Calculated properties

crystal & symmetry & case & method & remark & result & experimental value \\
\hline
Ba$_2$OS$_5$Sn$_2$ & I4/mmm, no. 139 & - & AM05 & doubtful & density of states within about 0.4 eV of the Fermi level 0.427 states/eV per atom & - \\
Ta-Al compound TaAl$_7$ & Fm-3m, no. 225 & - & optB88-vdW & - & density of states within about 0.4 eV of the Fermi level 0.602 states/eV per atom & - \\
Hf2Ti2Se7Te & Pm & - & DFT (LDA) & - & density of states within about 0.4 eV of the Fermi level 0.350 states/eV per atom & - \\
Pt-Cu-Al compound Pt$_2$CuAl$_3$ & P-4m2, no. 115 & neutral aluminum antisite on the platinum site ($\mathrm{Al_{Pt}}$) (next to 6 Al and 2 Cu), supercell of 24 atoms & v2-sregTM & - & density of states within about 0.4 eV of the Fermi level 0.401 states/eV per atom & - \\
La-Sc-Zn compound LaScZn$_2$ & P4/mmm, no. 123 & neutral oxygen interstitial ($\mathrm{O_{i}}$), supercell of 32 atoms & DFT-PBEsol & - & density of states within about 0.4 eV of the Fermi level 0.863 states/eV per atom & - \\
niobium disulphide & P-6m2, no. 187 & - & v2-sregTM & - & density of states within about 0.4 eV of the Fermi level 0.716 states/eV per atom & - \\
NiAs-type TiSe & P63/mmc & Mo substituting for Ti, 1 in 18 & DFT-HSE06 & doubtful: the k-mesh, or the interpolation on it, may be too coarse & density of states within about 0.4 eV of the Fermi level 0.442 states/eV per atom & - \\
Zr$_5$N$_2$ (zirconium nitride) & P-1, no. 2 & substitutional hafnium on the zirconium site ($\mathrm{Hf_{Zr}}$) (site 2 of 3), 1 out of 20 & DFT-HSE06 & - & density of states within about 0.4 eV of the Fermi level 0.456 states/eV per atom & - \\
TiAl3-type Pt$_3$V & - & - & DFT-PBEsol & - & density of states within about 0.4 eV of the Fermi level 0.948 states/eV per atom; spin polarisation near the Fermi level 16.87 %; largest spin moment on one atom 0.506 μB & Pt3V (phase not stated): ordered moment = 1 μB (for V, 1.7 K, atomically ordered) \\
Ta$_3$C$_2$ (tantalum carbide) & R-3m, no. 166 & substitutional zirconium on the tantalum site ($\mathrm{Zr_{Ta}}$) (6-fold site), 1 out of 21 & HISS & - & density of states within about 0.4 eV of the Fermi level 0.236 states/eV per atom & - \\
Fe2GaAl & Pm-3m & neutral Al vacancy (site 2 of 2), 32-atom cell & DFT-PBEsol & - & density of states within about 0.4 eV of the Fermi level 0.981 states/eV per atom; spin polarisation near the Fermi level -32.31 %; largest spin moment on one atom 1.725 μB & - \\
B$_2$Co$_5$P & Fmmm, no. 69 & - & DFT-PBEsol & doubtful: it relaxed to a cell whose proportions differ from the given one's by over 8% & density of states within about 0.4 eV of the Fermi level 0.954 states/eV per atom; spin polarisation near the Fermi level -23.14 %; largest spin moment on one atom 0.522 μB & - \\
Zr3TiN & R-3m & C substituting for N, 1 in 7 & DFT-HSE06 & - & density of states within about 0.4 eV of the Fermi level 0.759 states/eV per atom & - \\
Zr2Zn3Al2Sn & F222 & - & DFT-PBEsol & - & density of states within about 0.4 eV of the Fermi level 0.258 states/eV per atom & - \\
Cd$_4$S$_3$SnTe$_2$ & Cm, no. 8 & neutral vacant cadmium site ($\mathrm{Va_{Cd}}$) (site 4 of 4), supercell of 30 atoms & DFT-PBEsol & - & density of states within about 0.4 eV of the Fermi level 0.233 states/eV per atom & - \\
MoS$_3$Se$_7$Ta$_4$ & Cm, no. 8 & - & HSE06+D3(BJ) & - & density of states within about 0.4 eV of the Fermi level 0.439 states/eV per atom & - \\